rev-vdW-DF2//r²SCAN+rVV10 gives InMe3 adsorbed on fluorinated anatase TiO2(001), with 4.7 terminal F per nm² (coverage 0.78 per nm², intact) (remark: not checked against measurements; the real surface's reconstruction is left out; a bond of the surface opens) an energy of adsorption, negative when adsorption is favorable of -0.85 eV.
rev-vdW-DF2//r²SCAN+rVV10 gives ZrCl4 on the pristine SrO-terminated (001) surface of tetragonal SrTiO3 (coverage 0.83 per nm², intact) (remark: not checked against measurements; the real surface's reconstruction is left out; a bond of the surface opens) an energy of adsorption, negative when adsorption is favorable of -4.18 eV.
RPBE//rev-vdW-DF2 gives CH3CH2CCH adsorbed on the Co/Si-terminated CoSi2(110) surface (remark: the same calculation in rev-vdW-DF2 missed its lab check) an E_ad (negative = bound) of -1.68 eV and a formation energy w.r.t. CH4(g) + H2(g) of 4.07 eV.
optB88-vdW//rev-vdW-DF2 predicts that RhCl3 adsorbed on a MnP-type RhSi(011) slab (axes b < a < c), Si-terminated and precovered with 15.2 H per nm² (1.58 nm² cell) (remark: the same calculation in rev-vdW-DF2 missed its lab check on clean surfaces; an adsorbed state may be short-lived) has an E_ad (negative = bound) of -3.53 eV.
RPBE//rev-vdW-DF2 gives HI adsorbed on Ru(0001) precovered with 2.9 tmm per nm² (1.02 nm² cell, tmm: trimethylenemethane) (remark: the same calculation in rev-vdW-DF2 missed its lab check on clean surfaces) an E_ad (negative = bound) of 0.07 eV.
HSE06-D3//r²SCAN+rVV10 gives WF6 on unpassivated GaSb(110) (coverage 0.63 per nm², intact) (remark: the same calculation in r2SCAN+rVV10 missed its lab check; the gap nearly closes, so it's sensitive to the cell and method) an energy of adsorption, negative when adsorption is favorable of -0.47 eV.
RPBE//rev-vdW-DF2 gives SiCl4 adsorbed on Si-terminated C54-TiSi2(111) precovered with 8.8 Br per nm² (1.36 nm² cell) (remark: the same calculation in rev-vdW-DF2 missed its lab check on clean surfaces; the surface itself rearranges; the layer has a lower arrangement that the search missed; may include a further rebuilding of the surface; the layer is metastable) an E_ad (negative = bound) of 0.22 eV and an adsorption energy penalty vs. the clean surface (positive = weaker binding) of 0.01 eV.
r²SCAN+rVV10//rev-vdW-DF2 predicts that O2 adsorbate on Rh(111) predosed with 1.3 hfac per square nanometre (1.57 nm² cell, hfac: hexafluoroacetylacetonate) (remark: the same calculation in rev-vdW-DF2 missed its lab check on clean surfaces; the slab's lower magnetic state isn't used) has an E_ad (negative = bound) of -1.72 eV.
RPBE-D3//r²SCAN+rVV10 predicts that MgCp2 adsorbed on Ge(100)-(2×1), with one OH and one H on each dimer, and every OH on the same side of the row (coverage 0.78 per nm², intact) (remark: not checked against measurements; partly dissociated, with a bond stretched by over 18%) has an energy of adsorption, negative when adsorption is favorable of -0.90 eV.
rev-vdW-DF2 gives HCl on PtSi(011) (axes b < a < c), Si termination, precovered with 10.1 Si per nm² (1.58 nm² cell) (remark: this method missed its lab check on clean surfaces) an E_ad (negative = bound) of -0.34 eV and an adsorption energy penalty vs. the clean surface (positive = weaker binding) of -0.10 eV.
r²SCAN+rVV10 predicts that NH2 adsorbed on AlN(10-10), with one F on each top Al and one H on each top N (coverage 1.08 per nm², intact) (remark: not checked against measurements) has an energy of adsorption, negative when adsorption is favorable of -0.58 eV.
ωB97M-V//r²SCAN+rVV10 predicts that COS adsorbed at the bare (-111) face of monoclinic ZrO2 (coverage 0.75 per nm², intact) (remark: not checked against measurements) has an energy of adsorption, negative when adsorption is favorable of -1.52 eV.
HSE06-D3//r²SCAN+rVV10 gives CO on GaAs(100)-(2×2) terminated by As-S dimers (coverage 0.78 per nm², intact) (remark: not checked against measurements; a bond of the surface opens) an energy of adsorption, negative when adsorption is favorable of -0.23 eV.
ωB97M-V//r²SCAN+rVV10 predicts that SiH2(NEt2)2 adsorbed on Si0.5Ge0.5(100), with OH on each dimer's Si and H on its Ge, on alternate sides of the row (coverage 0.41 per nm², intact) (remark: not checked against measurements; one random arrangement of the alloy) has an energy of adsorption, negative when adsorption is favorable of -0.90 eV.
ωB97M-V//r²SCAN+rVV10 gives Ru(acac)3 adsorbed on amorphous HfO2 with 6.7 OH per nm² (coverage 0.42 per nm², intact) (remark: not checked against measurements; partly dissociated, with a bond stretched by over 18%; one small patch, and a learned potential made the glass) an energy of adsorption, negative when adsorption is favorable of -1.94 eV.
optB88-vdW//rev-vdW-DF2 predicts that H2 on N(CH3)2/Mo(321) at a precoverage of 3.6 N(CH3)2/nm² (1.11 nm² cell) (remark: the same calculation in rev-vdW-DF2 missed its lab check on clean surfaces; an adsorbed state may be short-lived; it may split as it lands) has an E_ad (negative = bound) of -0.28 eV and an adsorption energy penalty vs. the clean surface (positive = weaker binding) of 0.13 eV.
optB88-vdW//rev-vdW-DF2 predicts that Al(Me-amd)(C2H5)2 adsorbed on Al-terminated Ni2Al3(10-11) (Me-amd: N,N'-dimethylacetamidinate) (remark: the same calculation in rev-vdW-DF2 missed its lab check) has an E_ad (negative = bound) of -2.45 eV and a formation energy w.r.t. Al(s) + CH4(g) + NH3(g) + H2(g) of 3.36 eV.
HSE06-D3//r²SCAN+rVV10 gives SiHMe3 adsorbed on bare bixbyite Y2O3(111) (coverage 0.52 per nm², intact) (remark: not checked against measurements; at best metastable, as a reacted form is lower in r2SCAN+rVV10) an energy of adsorption, negative when adsorption is favorable of -1.09 eV.
ωB97M-V//r²SCAN+rVV10 gives RuCp2 adsorbed on bare 4H-SiC(11-20) (coverage 0.93 per nm², intact) (remark: the same calculation in r2SCAN+rVV10 missed its lab check; partly dissociated, with a bond stretched by over 18%) an energy of adsorption, negative when adsorption is favorable of -3.13 eV.
r²SCAN+rVV10//rev-vdW-DF2 gives HI on PF3/Ir(111) at a precoverage of 2.9 PF3/nm² (1.03 nm² cell) (remark: the same calculation in rev-vdW-DF2 missed its lab check on clean surfaces) an E_ad (negative = bound) of -0.88 eV.
rev-vdW-DF2 gives Ru(EtCp)2 adsorbed on bare Ta(110) (coverage 0.81 per nm², intact) (remark: the same calculation in r2SCAN+rVV10 missed its lab check; partly dissociated, with a bond stretched by over 18%; at best metastable, as a reacted form is lower in r2SCAN+rVV10) an energy of adsorption, negative when adsorption is favorable of -3.51 eV.
optB88-vdW//rev-vdW-DF2 gives Cu(P(CH3)3)(acac) adsorbed on Al-terminated θ-CuAl2(001) precovered with 1.6 acac per nm² (1.83 nm² cell, acac: acetylacetonate) (remark: the same calculation in rev-vdW-DF2 missed its lab check on clean surfaces; the surface itself rearranges; an adsorbed state may be short-lived; it may split as it lands) an E_ad (negative = bound) of -4.13 eV.
ωB97M-V//r²SCAN+rVV10 gives Ta(NtBu)(NEt2)3 adsorbed on Si(100)-(2×1), with one NH2 and one H on each dimer, and every NH2 on the same side of the row (coverage 0.42 per nm², intact) (remark: not checked against measurements) an energy of adsorption, negative when adsorption is favorable of -0.98 eV.
rev-vdW-DF2 gives Pt(MeCp)Me3 on bare Al(111) (coverage 0.91 per nm², intact) (remark: the same calculation in r2SCAN+rVV10 missed its lab check; at best metastable, as a reacted form is lower in r2SCAN+rVV10) an energy of adsorption, negative when adsorption is favorable of -0.61 eV.
RPBE//rev-vdW-DF2 gives Si3H8 adsorbed on CsCl-type RuSi(110), Ru/Si termination, Si precoverage 14.4 nm⁻² (0.97 nm² cell) (remark: the same calculation in rev-vdW-DF2 missed its lab check on clean surfaces) an E_ad (negative = bound) of 0.29 eV.
optB88-vdW//rev-vdW-DF2 gives SiH2Cl2 on Co/Si-terminated CoSi(100) with 3.4 preadsorbed CH2CHCH2 per nm² (1.17 nm² cell) (remark: the same calculation in rev-vdW-DF2 missed its lab check on clean surfaces; the layer rearranges into a higher form than its reference, and a lower one may exist; an adsorbed state may be short-lived; it may split as it lands) an E_ad (negative = bound) of -1.02 eV and an adsorption energy penalty vs. the clean surface (positive = weaker binding) of 0.58 eV.
r²SCAN+rVV10 predicts that CO/fluorinated MgO(111), 13.1 nm⁻² bridging F (coverage 1.09 per nm², intact) (remark: not checked against measurements) has an energy of adsorption, negative when adsorption is favorable of -0.10 eV.
r²SCAN+rVV10//rev-vdW-DF2 gives SiH3Cl adsorbed on Si-terminated NbSi2(10-12) precovered with 16.9 Nb per nm² (1.53 nm² cell) (remark: the same calculation in rev-vdW-DF2 missed its lab check on clean surfaces; an adsorbed state may be short-lived; it may split as it lands; the layer has a lower arrangement that the search missed; the layer is metastable) an E_ad (negative = bound) of -2.76 eV.
optB88-vdW//rev-vdW-DF2 gives Si2H6 adsorbed on Si-terminated IrSi(011) (axes b < a < c) precovered with 2.5 CH2CHCH2 per nm² (1.57 nm² cell) (remark: the same calculation in rev-vdW-DF2 missed its lab check on clean surfaces; it may split as it lands) an E_ad (negative = bound) of -0.47 eV.
rev-vdW-DF2 gives tantalum(V) dimethylamide adsorbed on the bare (0001) surface of Ti (coverage 0.84 per nm², intact) (remark: the same calculation in r2SCAN+rVV10 missed its lab check; the program warned about an electronic state; partly dissociated, with a bond stretched by over 18%; at best metastable, as a reacted form is lower in r2SCAN+rVV10) an energy of adsorption, negative when adsorption is favorable of -2.42 eV.
HSE06-D3//r²SCAN+rVV10 predicts that EtOH adsorbed on hydroxylated α-Al2O3(0001), with 5.1 terminal OH and 5.1 bridging OH per nm² (coverage 0.73 per nm², intact) (remark: not checked against measurements; a bond of the surface opens) has an energy of adsorption, negative when adsorption is favorable of -1.12 eV.
r²SCAN+rVV10//rev-vdW-DF2 gives adsorbed H2 on the Si-terminated (110) surface of Mo3Si at a preadsorbed Si coverage of 8.9 atoms nm⁻² (1.35 nm² cell) (remark: the same calculation in rev-vdW-DF2 missed its lab check on clean surfaces) an E_ad (negative = bound) of -0.06 eV.